Computed values

Task: estimate the HSE06 ΔSCF on r²SCAN geometries result for interstitial O in zinc-blende InP [F-43m] (charge 0, atom: P with 1 O at 1.58 Å and 3 In at 2.53 to 2.55 Å, 1.6 Å from the defect) (remark: such values missed their lab check, which had only other elements; one k-point can split like atoms by about 0.3 eV).
Answer: ΔBE(P 2p) vs. defect-free bulk 1.01 eV